NbVRh$_{6}$ (space group P$\bar{6}$m2, #187), constrained to the NbVNi$_{6}$ lattice
functional: DFT-LDA
density of states within about 0.2 eV of the Fermi energy: 0.479 states/eV per atom

CsCl-type ZrRh
functional: DFT (PBEsol)
density of states within about 0.2 eV of the Fermi energy: 0.923 states/eV per atom
Fermi-surface average of v$_{F}$: 5.600 10⁵ m/s

NaInAs (space group C2/m, #12), (001) plane strained biaxially by -1%
functional: DFT (PBEsol)
density of states within about 0.2 eV of the Fermi energy: 0.090 states/eV per atom
strain energy per atom: 0.863 meV atom⁻¹
average in-plane stress (σ$_{xx}$ + σ$_{yy}$)/2 (tensile > 0): -0.518 GPa

CoNi$_{4}$Ag$_{3}$ (space group P4mm, #99)
functional: DFT-LDA
density of states within about 0.2 eV of the Fermi energy: 1.074 states/eV per atom
spin polarization P close to the Fermi level: -66.75 %
largest atomic spin magnetic moment: 1.659 Bohr magnetons

Na2Nb2SeS5 (space group Cm)
functional: WC
density of states within about 0.2 eV of the Fermi energy: 0.182 states/eV per atom

Mn$_{2}$Zr$_{2}$CGe$_{2}$ (space group I4/mmm, #139)
functional: HSEsol
density of states within about 0.2 eV of the Fermi energy: 0.295 states/eV per atom
spin polarization P close to the Fermi level: 2.19 %
largest atomic spin magnetic moment: 3.013 Bohr magnetons

Fe$_{2}$PtCoNi$_{4}$ (space group P4/mmm, #123)
functional: r2SCAN meta-GGA
density of states within about 0.2 eV of the Fermi energy: 0.546 states/eV per atom
spin polarization P close to the Fermi level: -48.85 %
largest atomic spin magnetic moment: 3.281 Bohr magnetons
orbital part of the moment on the most strongly magnetic element: 0.061 Bohr magnetons

NbRu$_{2}$Li (space group Fm$\bar{3}$m, #225)
functional: HSE12
density of states within about 0.2 eV of the Fermi energy: 0.464 states/eV per atom
Fermi-surface average of v$_{F}$: 6.385 10⁵ m/s

Sc$_{3}$S (space group Cmcm, #63), -1.5% [010] uniaxial strain
functional: r²SCAN-L
density of states within about 0.2 eV of the Fermi energy: 0.973 states/eV per atom

PtCo$_{3}$Ni (space group R3m, #160), +0.75% [010] uniaxial strain
functional: HSE06 hybrid DFT
density of states within about 0.2 eV of the Fermi energy: 0.300 states/eV per atom
spin polarization P close to the Fermi level: -15.25 %
largest atomic spin magnetic moment: 2.244 Bohr magnetons
strain energy per atom: -1.573 meV atom⁻¹
tension-positive uniaxial stress: -0.576 GPa

1T-platinum diselenide, [1$\bar{1}$00]–[11$\bar{2}$0] shear strain: +2.25%
functional: DFT-LDA
density of states within about 0.2 eV of the Fermi energy: 0.281 states/eV per atom
Fermi-surface average of v$_{F}$: 4.501 10⁵ m/s
strain energy per atom: 1.908 meV atom⁻¹
shearing stress: 1.355 GPa

PbSn2HgS4 (space group Cmmm)
functional: DFT-LDA
density of states within about 0.2 eV of the Fermi energy: 0.144 states/eV per atom

PtCuAl (space group Imma, #74), constrained to the RuCuAl lattice
functional: DFT-LDA
density of states within about 0.2 eV of the Fermi energy: 0.378 states/eV per atom

ordered CuVSe$_{1.5}$S$_{1.5}$ (space group Pm, #6), +1.5% uniaxial deformation along [001], cell otherwise fixed
functional: rev-vdW-DF2
density of states within about 0.2 eV of the Fermi energy: 0.615 states/eV per atom
strain energy per atom: 1.284 meV atom⁻¹
tension-positive uniaxial stress: 1.542 GPa

BaAlTe2F (space group P4/mmm)
functional: r²SCAN+rVV10
density of states within about 0.2 eV of the Fermi energy: 0.212 states/eV per atom

CdTi$_{2}$C (space group R$\bar{3}$m, #166)
functional: DFT (PBEsol)
density of states within about 0.2 eV of the Fermi energy: 0.497 states/eV per atom
Fermi-surface average of v$_{F}$: 3.218 10⁵ m/s